Computed values

When N on O's site near the interface of amorphous SiO2 on amorphous InGaZnO4 (6.5 Å into the amorphous InGaZnO4 from interface 1) is calculated with HSE06 (remark: one site in one model; a metastable level; the glass itself may hold the carrier; this method missed its lab check), the trap energy ET − EV for the 0/-1 transition, with respect to the a-InGaZnO₄ valence band is 1.78 eV.